Simulation summary

Hf4ZnN2S [P-6m2], neutral S vacancy, 32-atom cell, from the pure elements; HSE06 hybrid DFT (remark: doubtful: it includes the strain energy of another functional's geometry); formation enthalpy 3.77 eV
Hg4ZnSe2Te3 [R3m], (11-20) surface, 8.9 Å film; DFT (PBEsol); surface energy per unit area 0.12 J m-2
Zr2Ni2GaSb(110) surface [I-42d], 6.3 Å slab; DFT-LDA (remark: doubtful: it includes the strain energy of another functional's geometry); surface energy per unit area 2.12 J m-2
Ta5VCrGa [Pmm2]; DFT (PBEsol); total magnetic moment per atom 0.07 μ_B/atom
VWIr2 [P4/mmm], neutral Ir-on-V antisite, 32-atom cell, from the pure elements; r2SCAN+SOC; formation enthalpy 0.40 eV
Mg2InBi(100) surface [Pmmn], 10.5 Å slab; HSE06 hybrid DFT (remark: doubtful: the cell's symmetry or starting geometry may have kept it from a lower structure); average DOS within approximately ±0.2 eV of the Fermi level 0.356 states/eV per atom
ordered La2Br2.5Cl0.5 [C2/m]; TM; average DOS within approximately ±0.4 eV of the Fermi level 0.532 states/eV per atom
FrGaP [Immm]; SCAN+rVV10; average DOS within approximately ±0.4 eV of the Fermi level 0.214 states/eV per atom
RaAgSF [P4/nmm]; PET-MAD-S 1.6 (machine-learned potential); bulk modulus B0 49 GPa
CaPtAl [Pbcm], neutral Pt-on-Al antisite, 24-atom cell, from the pure elements; r2SCAN meta-GGA; formation enthalpy 0.34 eV
Hf2GaC [R3m], neutral Hf-on-Ga antisite, 28-atom cell; HSE06 hybrid DFT; average DOS within approximately ±0.4 eV of the Fermi level 0.372 states/eV per atom
RuAgO4 [C2/c]; r2SCAN meta-GGA; unit cell dimension a 7.248 Å; lattice constant b 11.74 Å; cell parameter along the c axis 5.125 Å
MoCoGa [F-43m], Mn substituting for Co, 1 in 8; TM (remark: doubtful: the moment doesn't fit the electron count, so bands are partly filled on this k-mesh); total spin moment per cell 0.667 μ_B; maximum spin magnetic moment on a single atom 0.587 μ_B
Zn3Sb2O6 [P2_1/c]; SevenNet-0+D3(BJ) (machine-learned potential); cell volume per atom 15.6 Å³/atom
V5GaGe2 [I4/mcm], (101) surface, 8.5 Å film; DFT (PBEsol); surface energy per unit area 2.23 J m-2
MgCo6SbAs3 [P-6m2], neutral point defect Mg_{Co} (4-fold site), 33-atom supercell, elemental reference states; r2SCAN meta-GGA; formation enthalpy 0.75 eV